Computed values

r2SCAN on r2SCAN+rVV10 geometries gives an O atom (bonded to C; O-C 1.14 Å; one of 2 alike) of intact adsorbed Co(CO)3(NO) on clean NiSi(010) (Pnma setting, b the shortest axis) (at a coverage of 0.89/nm²) (remark: the thin slab distorts; the surface is metastable, as it has a lower form; partly dissociated, with a bond stretched by over 18%; a bond of the surface opens) a Bader charge of O (ground state) of -1.14 e, a Bader charge of O (with the core hole, counting its charge) of -0.72 e, an adsorbate's gain of Bader electrons with the core hole (which overstates the charge transfer) of 0.80 and a range of the initial-state O 1s shifts over the like atoms (highest less lowest) of 0.27 eV. rev-vdW-DF2 gives Ir(100) with one Ir atom 3.8 Å below the surface replaced by In (remark: this method missed its lab check on pure metals; the real surface reconstructs, unlike this one) a substitution energy (In taken from gaseous InH3 minus 3/2 H2, Ir returned to solid Ir) of -1.43 eV. r2SCAN with HSE06 band edges gives Si on the N site (Si_N) in BN (boron nitride) [F-43m] (growth conditions chosen to minimise the dopant's formation energy, chemical potentials of 0 eV (Si) and -2.57 eV (N) referenced to the elements) (remark: not converged with the cell's size; not checked against measurements) a formation energy with Fermi level at valence band top (charge -1) of 12.71 eV. rev-vdW-DF2 gives the elementary step CH2C(CH2)O* + * → CH2C(CH)O* + H* on Cu(111) a C-H distance in the transition state (breaking bond) of 1.88 Å, a magnitude of the transition state's imaginary frequency (rigid slab) of 962 cm-1, a net Bader charge on the adsorbate in the transition state of -1.02 e and a zero-point correction to the forward barrier of -0.19 eV. HSE06 gives a defect pair of the H interstitial and the H interstitial (H_i–H_i) in zincblende indium phosphide (ground-state configuration in each charge state) a relaxation volume (charge 0) of 5.5 Å³, a slope of the formation energy with tensile biaxial strain in the (001) plane (charge 0, minimum over orientations) of -34 meV/%, a slope of the formation energy with tensile biaxial strain in the (001) plane (charge 0, maximum over orientations) of -16 meV/%, a slope of the formation energy with tensile strain under uniaxial stress along [110] (charge 0, minimum over orientations) of -17 meV/% and a slope of the formation energy with tensile strain under uniaxial stress along [110] (charge 0, maximum over orientations) of -8 meV/%. r2SCAN predicts that a suspended 0.64 nm diameter [001]-oriented nanowire of Ni2Si (dinickel silicide) [Pnma] (21-atom Ni14Si7 repeat unit, axial transport at 300 K, atomic-sphere projection) (remark: gapped, so only thermal carriers conduct and the value is very unsure) has a share of the ballistic conductance (on the undercoordinated atoms) of 88.0 %. HSE06 on r2SCAN geometries predicts that an O atom (bonded to 4 Ga; 3.38 Å from the defect) at interstitial H (charge -1; as a hydroxyl; nearest metals Ga at 2.4 Å, Ga at 2.6 Å, Ga at 2.7 Å, Ga at 2.8 Å and Ga at 2.9 Å) in amorphous Ga2O3 (remark: such values missed their lab check; a learned potential made the glass; metals trap two of the electrons, and in HSE06 such forms are almost never as stable as charge +1; includes a lasting rearrangement of the glass; the sign means little, as η is near 1) has a quadrupole coupling C_Q of ¹⁷O of 1.23 MHz. transition-state theory on HSE06-D3(BJ)//r2SCAN+rVV10 gives the reaction MoF6 → MoF5* + F* at a full inhibitor layer of acetic acid (bound by AcOH + OH* → C2H3O2* + H2O; 3.4 per nm²) on amorphous SiO2 with 4.1 OH per nm² (1.45 nm² cell, gas at 10 Pa) (remark: not checked against measurements; an unconfirmed saddle; one patch of a glass that a learned potential made; the product can fall back, so it assumes a further step that takes 1 s; the slab has a lower form; with estimated vibrations) a log10 of the net rate per site in s⁻¹, ignoring competing reactions (250 °C) of -14.0, a log10 of the net rate per site in s⁻¹, ignoring competing reactions (400 °C) of -14.0 and a log10 of the net rate per site in s⁻¹, ignoring competing reactions (550 °C) of -14.1. r2SCAN with half a core hole gives an O atom (neighbours Zn at 1.85 Å (which has 3 O), Ga at 1.86 Å (4 O), In at 2.19 Å (5 O)) in underdense amorphous InGaZnO4 of density 4.75 g/cm³ (undefected host, quenched structure no. 1, broadening width 1 eV, energies corrected to reproduce the experimental peak in ZnO) (remark: not checked against measurements; a learned potential made the glass) a peak cross-section of the O K-edge absorption (1st of 5 peaks) of 1.20 Mb, a peak cross-section of the O K-edge absorption (2nd of 5 peaks) of 0.90 Mb, a peak cross-section of the O K-edge absorption (3rd of 5 peaks) of 0.75 Mb, a peak cross-section of the O K-edge absorption (4th of 5 peaks) of 0.72 Mb and a peak cross-section of the O K-edge absorption (5th of 5 peaks) of 0.52 Mb. r2SCAN ΔSCF on r2SCAN+rVV10 geometries predicts that an N atom (bonded to 2 C and Hf) of intact adsorbed Hf(NMe2)4 on bare β-Si3N4(0001) (coverage 0.67 per nm²) (remark: its lab check passed, but had no case like this; the surface is metastable, as it has a lower form; partly dissociated, with a bond stretched by over 18%) has a core-level N 1s binding energy (from the vacuum level of the adsorbate-free surface, calibrated to one measured line) of 403.40 eV, a core-level N 1s binding-energy shift (relative to the substrate's own line) of 0.76 eV, an initial-state part of the N 1s shift (relative to the substrate's own line) of 0.59 eV and a final-state (screening) part of the N 1s shift (relative to the substrate's own line) of 0.17 eV. rev-vdW-DF2 gives the reaction MoI3* → MoI2* + I* on Mo(321) a Mo-I distance in the transition state (breaking bond) of 4.21 Å, a magnitude of the transition state's imaginary frequency (rigid slab) of 20 cm-1, a net Bader charge on the adsorbate in the transition state of -1.15 e and a zero-point correction to the forward barrier of 0.00 eV. r2SCAN-D4/SMD//B3LYP-D4 with 12 explicit outer waters predicts that the reaction [YF3(H2O)4] + H2O ⇌ [YF3(OH)(H2O)4]⁻ + H⁺ in aqueous solution (remark: the same calculation in ωB97M-V/SMD missed its lab check; the method's mean absolute error on like measurements is 2.6 log units) has a pKa at 25 °C of 8.9.